DFT results

r²SCAN+rVV10 run on As1 Ba3 (space group C2/m) finished: volumetric mass density = 3.68 g/cm3, energy relative to the most stable decomposition products = 57 meV/atom, cohesive energy = 3.24 eV/atom, DOS(E_F) = 0.28 per eV per atom
r2SCAN run on Br1 Li1 (space group P6₃/mmc) finished: volumetric mass density = 3.51 g/cm3, energy relative to the most stable decomposition products = 17 meV/atom, cohesive energy = 3.18 eV/atom; vs experiment: Br1 Li1 (NaCl type, Fm-3m): cohesive energy = 3.23 eV per atom; Br1 Li1 (phase not stated): density = 3.464 g/cm³ (298 K, cubic)
r2SCAN run on Ga2Si2O7 (space group C2/m) finished: volumetric mass density = 4.47 g/cm3, energy relative to the most stable decomposition products = 60 meV/atom, cohesive energy = 5.71 eV/atom
r²SCAN+U run on CuAu2O4 (space group I41/a) finished: volumetric mass density = 10.31 g/cm3, energy relative to the most stable decomposition products = 0 meV/atom